Hg5Cd12GeSe6S12 in P1 was studied in DFT-r2SCAN, where its clamped-ion permittivity ε_∞ computed with the r2SCAN functional equals 6.74. ScInSe3 in R3m was studied in DFT-r2SCAN, where its clamped-ion permittivity ε_∞ computed with the r2SCAN functional equals 8.14. Within DFT-r2SCAN, Ba3Ge2Si2Te in P21/m is found to have a clamped-ion permittivity ε_∞ computed with the r2SCAN functional of 8.07. CdBe3Te4 in P-43m was studied in DFT-r2SCAN, where its clamped-ion permittivity ε_∞ computed with the r2SCAN functional equals 7.08. Within DFT-r2SCAN, MgPdUO6 in P312 is found to have a clamped-ion permittivity ε_∞ computed with the r2SCAN functional of 6.10. wurtzite cadmium telluride was studied in DFT-r2SCAN, where its clamped-ion permittivity ε_∞ computed with the r2SCAN functional equals 7.28. In experiments on CdTe (zincblende, F-43m), the electronic permittivity is 7.2 (300 K). Within DFT-r2SCAN, BeSi30N40 in Pm is found to have a clamped-ion permittivity ε_∞ computed with the r2SCAN functional of 4.17. NaSr3SiS3 in Pban was studied in DFT-r2SCAN, where its clamped-ion permittivity ε_∞ computed with the r2SCAN functional equals 4.92. Within DFT-r2SCAN, NaAg3HfTe4 in P-43m is found to have a clamped-ion permittivity ε_∞ computed with the r2SCAN functional of 5.88. sulvanite-type copper niobium sulfide was studied in DFT-r2SCAN, where its clamped-ion permittivity ε_∞ computed with the r2SCAN functional equals 6.29. Within DFT-r2SCAN, CaHfN2 in R-3m is found to have a clamped-ion permittivity ε_∞ computed with the r2SCAN functional of 8.09. ordered Mg0.2Hg0.8S in I-4 was studied in DFT-r2SCAN, where its clamped-ion permittivity ε_∞ computed with the r2SCAN functional equals 7.72. chalcopyrite CuGaSe2 in I-42d was studied in DFT-r2SCAN, where its clamped-ion permittivity ε_∞ computed with the r2SCAN functional equals 9.50. When it is measured, the electronic permittivity is 7.3 (chalcopyrite, from refractive index squared). ZnV2O6 (zinc metavanadate) in C2/m was studied in DFT-r2SCAN, where its clamped-ion permittivity ε_∞ computed with the r2SCAN functional equals 4.84. Within DFT-r2SCAN, NaAgAl2(CO3)2(OH)4 in C2/m is found to have a clamped-ion permittivity ε_∞ computed with the r2SCAN functional of 2.62. Within DFT-r2SCAN, SiS2 in Fdd2 is found to have a clamped-ion permittivity ε_∞ computed with the r2SCAN functional of 4.38.